Computed values

Crystal, System, Functional, net Bader charge on Sc in the ground state [e]
monoclinic hafnium oxide, "Li–Sc complex (Li(i)–Sc(Hf)), charge 0, atom: Sc with 7 O at 2.07 to 2.37 Å and 1 Li at 2.36 Å, part of the defect", r²SCAN, 2.07